Computed values

Compound  Case  Method  Remark  Log10 of the rate constant of crossing the barrier in s⁻¹ (from the adsorbed state, 100 °C)  Log10 of the rate constant of crossing the barrier in s⁻¹ (from the adsorbed state, 200 °C)  Log10 of the rate constant of crossing the barrier in s⁻¹ (from the adsorbed state, 300 °C)  Log10 of the rate constant of crossing the barrier in s⁻¹ (from the adsorbed state, 400 °C)
α-cristobalite SiO$_{2}$(101) terminated by 4.9 non-geminal single silanol groups per nm²  reaction O-Co(C5H5)* + H2S → O-Co(SH)* + CpH (co-reactant's ligand exchange; following O-H* + CoCp2 → O-Co(C5H5)* + CpH; the grafted Co is bonded to one O and one OH of the surface), surface supercell of 1.63 nm²  transition-state theory on HSE06-D3(BJ)//r²SCAN+rVV10  r2SCAN+rVV10 missed its lab check on barriers; a higher saddle may lie on the way; a spin crossing wasn't calculated; the reference surface isn't in its lowest form  -0.2  2.5  4.3  5.5